We ran PBEsol against the same mixture on AlBO4Sr (space group P212121, no. 19) (compare: mixture) and found that its energy in PBEsol above the mixture of its competing phases is 33 meV per atom.
When NiPW (space group P-62m, no. 189) (compare: mixture) is calculated with PBEsol against the same mixture, the energy in PBEsol above the mixture of its competing phases is -7 meV per atom.
When O5Ti4 (space group I4/m, no. 87) (compare: mixture) is calculated with PBEsol against the same mixture, the energy in PBEsol above the mixture of its competing phases is 28 meV per atom.
We ran PBEsol against the same mixture on scheelite-type sodium periodate (space group I41/a, no. 88) (compare: mixture) and found that its energy in PBEsol above the mixture of its competing phases is 114 meV per atom.